Simulation summary

MnPdFe2 (space group P3m1), -1% (0001) biaxial strain | rVV10 (remark: not the ground state; doubtful) | density of states within about 0.2 eV of the Fermi energy: 1.322 states/eV per atom | average v_F: 2.568 10⁵ m/s | spin polarization ratio near the Fermi energy: -9.92 % | maximum atom-resolved spin moment: 2.280 μB | E_strain: 3.154 meV/atom | mean biaxial stress (tension positive): -4.358 GPa
zinc-blende CuBr, +1% (111) biaxial strain | GW (G0W0@PBE) | computed smallest direct gap: 1.211 eV [expt.: unstrained CuBr (cubic, F-43m): band gap = 2.94 eV (300 K, direct)]
Cu2Ag3Co (space group P4mm), P = 4.5 GPa | GGA-PBE (remark: doubtful) | maximum first-shell Co–neighbour separation r_max: 3.036 Å
Ag3PO4 (space group C2/c), ε_biax = +2% in the (010) plane, all other strains zero | LDA | hole effective mass (harmonic mean over directions): 1.489 mₑ
SnGeTe2 (space group C2/m), chemically ordered, C2/m | MACE-MPA-0 (machine-learned potential) | formation energy per atom: -0.20 eV per atom
Au2Ag (space group Immm), -3% (001) biaxial strain | EAM (force field) | atomic volume: 16.6 Å³/atom
Ti2WNbO8 (space group Cm) | r²SCAN | density of states within about 0.4 eV of the Fermi energy: 0.135 states/eV per atom
SnSi2Ge3 (space group Imm2), +1% strain along the [001] axis, no transverse cell relaxation | r²SCAN (remark: without LO-TO splitting) | highest-frequency Γ mode without LO–TO splitting: 400 cm⁻¹
Ga2PAs (space group Pmn21) | SCAN | effective mass of electrons: 0.17 mₑ
Mg2Cd4ZnSe7 (space group R3m), +3% uniaxial strain along [0001], other dimensions held | PET-OMAD-S (machine-learned potential) | E_strain: 6.021 meV/atom | uniaxial stress σ (positive in tension): 2.396 GPa
PbSe, ultrathin sheet, +2% equibiaxial in-plane strain | HSE | computed smallest direct gap: 1.819 eV
NiBe12 (space group I4/mmm) | GGA-PBE | bulk elastic modulus: 123 GPa
TaO2 (space group I4_1/amd), P = 6 GPa | GGA-PBEsol | volumetric mass density: 10.43 g cm⁻³ | mean distance to the closest neighbouring atom: 1.992 Å | shortest distance between tantalum and a neighbouring atom: 1.992 Å [expt.: TaO2 (tetragonal, P42/mnm) at ambient pressure: density = 10 g/cm³ (298 K)]
AuCaAs (space group P6_3/mmc), +2% (10-10) biaxial strain | r²SCAN (remark: without LO-TO splitting) | highest-frequency Γ mode without LO–TO splitting: 204 cm⁻¹
SnHfSi2O8 (space group Pm), ε_biax = +3% in the (001) plane, all other strains zero | GGA-PBEsol | mean distance to the closest neighbouring atom: 1.887 Å | minimum first-shell distance around Si: 1.776 Å | maximum first-shell Si–neighbour separation r_max: 1.965 Å
AlBNP (space group P3m1), ε_biax = -3% in the (0001) plane, all other strains zero | GGA-PBEsol | hole effective mass (harmonic mean over directions): 0.389 mₑ | E_strain: 31.41 meV/atom | mean biaxial stress (tension positive): -15.55 GPa